Simulation summary

- ordered Mg₀.₄Cd₀.₄Zn₀.₂Se (space group I4̄m2, No. 119): DFT (PBEsol) reciprocal of the direction-averaged inverse hole effective mass 0.322 mₑ, arithmetic mean of the Voigt and Reuss shear moduli 16.78 GPa, modulus of elasticity (Hill average) 45.46 GPa, stiffness matrix element C11 80.16 GPa, stiffness matrix element C12 30.55 GPa
- zincblende MgSe (space group F4̄3m, No. 216), +0.8% isotropic strain within the (001) plane: DFT (r2SCAN) strain energy E_s 0.478 meV atom⁻¹, average in-plane normal stress (+ tensile, − compressive) 0.371 GPa
- TiNbZr₄Zn₆ intermetallic (space group I4/mmm, No. 139): DFT (r2SCAN) average DOS within approximately ±0.4 eV of the Fermi level 0.593 states/eV per atom, maximum phonon frequency at Γ (simulation cell) 249.6 cm⁻¹
- HgGaBr4 (space group P-1): HSE06+D3(BJ) lowest zone-centre optic mode frequency (negative when imaginary) 21.50 cm⁻¹
- 4H-Ge (space group P6₃/mmc, No. 194), uniaxial [112̄0] strain of -0.8%: SG4 (remark: without LO-TO splitting) highest phonon wavenumber at q = 0 (without LO–TO splitting) 287 cm⁻¹ [lab value: unstrained Ge (diamond, Fd-3m): highest zone-centre phonon = 300.7 cm⁻¹ (single crystal, 298 K, Raman scattering)]
- Sc₃PtRh₂Ga₃ intermetallic (space group P6̄2m, No. 189): PET-OMAD-S (machine-learned potential) bulk elastic modulus 127 GPa
- La₂MnCoSi₆ (lanthanum manganese cobalt silicide) (space group Amm2, No. 38), -2.25% isotropic strain within the (001) plane: DFT (r2SCAN) lowest zone-centre optic mode frequency (negative when imaginary) 108.7 cm⁻¹
- chalcopyrite ZnSnN₂, -0.5% isotropic strain within the (001) plane: DFT (r2SCAN) lowest zone-centre optic mode frequency (negative when imaginary) 140.4 cm⁻¹
- Ga₂NP (space group Pmc2₁, No. 26): DFT (r2SCAN) density 4.964 g/cm³, average nearest-neighbour interatomic distance 2.074 angstrom, a 3.515 angstrom, cell parameter along the b axis 6.091 angstrom, cell length c 5.763 angstrom, ⟨d⟩ from the Ga site to its 2 NNs 2.010 angstrom
- AuSb (gold antimonide) (space group Cmcm, No. 63): DFT (PBEsol) a 5.208 angstrom, cell parameter along the b axis 7.835 angstrom, cell length c 4.757 angstrom, density 10.91 g/cm³, average nearest-neighbour interatomic distance 2.769 angstrom
- TaMo₃S₄Se₄ (space group P3m1, No. 156): rVV10+SOC average DOS within approximately ±0.4 eV of the Fermi level 0.221 states/eV per atom
- NaCl-type AgI: DFT (PBEsol) static dielectric constant κ 17.9 [lab value: AgI (phase not stated): static permittivity = 7 (low temperature)]
- Cs2KOCl (space group P4/mmm): SevenNet-l3i5 (machine-learned potential) stiffness matrix element C44 5.34 GPa, Poisson's ratio (Hill) 0.315, polycrystalline longitudinal elastic wave velocity v_l 2.682 km/s, v_t (polycrystal) 1.395 km/s, Θ_D (elastic) 140.2 K
- Nb₁₁Fe intermetallic (space group Immm, No. 71): WC average DOS within approximately ±0.4 eV of the Fermi level 1.155 states/eV per atom
- Ba3S2Se (space group P-3m1): HSE06+BSE real part of the complex refractive index at 589 nm with excitonic effects 2.503
- LiTiPdIn (space group F-43m): DFT (r2SCAN) formation energy from the elements -0.53 eV per atom
- Ca₂ZnSn intermetallic (space group P4/mmm, No. 123): DFT (PBEsol) stiffness matrix element C13 35.07 GPa, stiffness matrix element C33 54.32 GPa, stiffness matrix element C44 38.63 GPa, Poisson's ratio (Hill) 0.250, polycrystalline longitudinal elastic wave velocity v_l 4.105 km/s, v_t (polycrystal) 2.371 km/s
- B₄PAs₂Sb (space group R3m, No. 160), +0.5% isotropic strain within the (112̄0) plane: DFT (r2SCAN) calculated band-gap energy 0.66 eV
- BaSrBi2O2S3 (space group Cm): DFT-LDA reciprocal of the direction-averaged inverse hole effective mass 0.536 mₑ
- Mg2SnGe2O8 (space group C2/m): hybrid DFT (HSE06) (remark: doubtful: it includes the strain energy of another functional's geometry) enthalpy of mixing ΔH_mix from the C2/m end members Mg₂Ge₃O₈ and Mg₂Sn₃O₈ 23.78 meV atom⁻¹
- Cu2In (space group Cmcm): r2SCAN+D3(BJ)-ATM volume 14.7 Å³ per atom
- ordered PbSnSe₀.₅Te₁.₅ (space group R3m, No. 160): MACE-MPA-0 (machine-learned potential) stiffness matrix element C44 17.50 GPa, Poisson's ratio (Hill) 0.295, polycrystalline longitudinal elastic wave velocity v_l 2.728 km/s, v_t (polycrystal) 1.471 km/s, Θ_D (elastic) 152.7 K
- MgHgSn2As4 (space group I-4): PET-OMat-S (machine-learned potential) volume 29.2 Å³ per atom
- In₃Al₄Sb₇ (indium aluminum antimonide) (space group R3m, No. 160): vdW-DF-C09 reciprocal of the direction-averaged inverse hole effective mass 0.096 mₑ
- SrAc₂S₂H₄ (space group I4/mmm, No. 139): SOGGA lowest zone-centre optic mode frequency (negative when imaginary) 58.18 cm⁻¹, direction-averaged optical dielectric constant 6.093, n_avg (long-wavelength limit, mean over directions) 2.468
- TiRh2Ge2 (space group I4/mmm), +2% biaxial strain in the (001) plane: hybrid DFT (HSE06) calculated band-gap energy 0.00 eV
- Na₇BiO₆ (sodium bismuth oxide) (space group R3, No. 146): DD-RSH-CAM calculated E_g^dir 4.628 eV
- Ge3TiO8 (space group P2/m): DFT (r2SCAN) density 5.657 g/cm³, average nearest-neighbour interatomic distance 1.896 angstrom, a 4.468 angstrom, cell parameter along the b axis 2.891 angstrom, cell length c 8.948 angstrom, conventional-cell β 90.13 degrees
- YHfGe (yttrium hafnium germanide) (space group P4/nmm, No. 129): HISS+SOC average DOS within approximately ±0.2 eV of the Fermi level 0.497 states/eV per atom
- WMo₂S₅Te (space group P3m1, No. 156): HSE06+D3(BJ) (remark: doubtful: it includes the strain energy of another functional's geometry) formation energy from the elements -0.81 eV per atom
- Lu2AlSi2 (space group Immm), on the lattice of Hf2AlSi2: DFT (r2SCAN) average DOS within approximately ±0.2 eV of the Fermi level 0.396 states/eV per atom, free-carrier plasma energy averaged over all directions 4.799 eV, product of resistivity and electron mean free path, averaged over directions 13.80 10⁻¹⁶ Ω m²
- NaPbIrH6 (space group F-43m): hybrid DFT (HSE06) a 7.437 angstrom, density 6.919 g/cm³, average nearest-neighbour interatomic distance 1.886 angstrom